First-principles data

## α-cristobalite SiO2(101) with 4.9 single silanols per nm², C atom (in C5H5Ru; bonded to H, 2 C and Ru; one of 5 alike) of the adsorbed product of the step O-H* + RuCp2 → O-Ru(C5H5)* + CpH, coverage 0.61 per nm²
HSE06 ΔSCF on r²SCAN+rVV10 geometries results
remark: its lab check passed, but had no case like this; the product may have lower forms
C 1s BE (vs. E_vac of the adsorbate-free surface, one-point calibration to experiment): 290.74 eV